{"formula": "a-SiO2 (4.1 OH/nm²)", "case": "reaction [C11H19O2]* + Mo(CO)6 → [C11H19O2]Mo(CO)5* + CO at a full inhibitor layer of 2,2,6,6-tetramethyl-3,5-heptanedione (enol) (bound by Hthd + OH* → C11H19O2* + H2O; 1.4 per nm²), 10 Pa gas pressure, 1.45 nm² cell", "xc": "transition-state theory on ωB97M-V//r2SCAN+rVV10", "remark": "not checked against measurements; an unconfirmed saddle; one patch of a glass that a learned potential made; the reference layer relaxed to a lower form; the slab has a lower form; with estimated vibrations", "log10(r_net / s⁻¹) per site at 150 °C, competing reactions neglected": -17.9, "log10(r_net / s⁻¹) per site at 250 °C, competing reactions neglected": -14.5, "log10(r_net / s⁻¹) per site at 350 °C, competing reactions neglected": -12.3}
{"formula": "wurtzite Al0.67Sc0.33N with P on 4.17% of the anion sites", "case": "stress-free, one quasi-random Al32Sc16P2N46 cell, single domain", "xc": "DFT-LDA", "remark": "not checked against measurements", "stress-form piezoelectric constant (e33) [C m⁻²]": 2.35, "stress-form piezoelectric constant (e31) [C m⁻²]": -0.69, "stress-form piezoelectric constant (e15) [C m⁻²]": -0.27, "effective piezoelectric stress coefficient e31,f of a clamped film [C m⁻²]": -2.06}
{"formula": "indium gallium zinc oxide (ZnInGaO₄)", "sg": "R3m", "case": "substitutional K impurity at the Zn site, using elemental reference phases for the atomic chemical potentials", "xc": "HSE", "remark": "a lower state may be missing; not checked against measurements", "ΔH_f (E_F = E_VBM + E_g/2) [eV]": 3.23, "favoured charge state with the Fermi energy at the middle of the band gap [e]": -1, "formation energy at the VBM for charge state +1 [eV]": 4.02, "formation energy at the VBM for charge state 0 [eV]": 4.04, "formation energy at the VBM for charge state -1 [eV]": 4.75}
{"formula": "amorphous In-Ga-Zn oxide (In:Ga:Zn = 1:3:2)", "case": "H atom (neighbours Zn at 1.67 Å (which has 3 O), Ga at 2.01 Å (4 O), In at 2.12 Å (4 O); nearest O at 2.46 and 2.57 Å) at an O vacancy holding one H (charge +1; as H on metal; the missing O was bonded to 1 In, 1 Ga and 2 Zn; nearest metals Ga at 1.8 Å, Zn at 1.9 Å, In at 2.4 Å, Zn at 2.6 Å and Ga at 3.6 Å)", "xc": "HSE06 on r2SCAN geometries", "remark": "such values missed their lab check, which had only other elements; a learned potential made the glass; the sign means little, as η is near 1", "NQCC C_Q for ²H [MHz]": -0.044, "η_Q": 0.90}